According to r²SCAN+rVV10, the etch step (*O)2TiF2 + H2O(g) → (*O)TiF2(OH) + *OH (H2O breaking the Ti-O back bond; once the site has reacted with 1 HF; Ti in place of the reacting Si atom; the site also has a dative bond to *OH) on α-cristobalite SiO2 cut along the (101) plane and hydroxylated to 4.9 Q³ Si–OH groups per nm² (A_cell = 1.63 nm²) has an E_HOMO (slab, before reaction, vs. vacuum) of -8.30 eV, an E_LUMO − E_vac of the slab before reaction of -3.74 eV and a dipole change Δμ per cell along the outward surface normal (adsorbed-product state minus starting surface) of 0.52 e Å. At the r²SCAN+rVV10 level, Si(100)-(2×1) with one OH and one H on each dimer, all OH on the same side of the dimer row, after replacing 3.4 OH per nm² by F (1.18 nm² slab cell) (remark: this method missed its lab check on level shifts) shows a highest occupied state of the slab relative to the vacuum level of -5.95 eV and a vacuum-aligned CBM energy of the slab of -4.61 eV.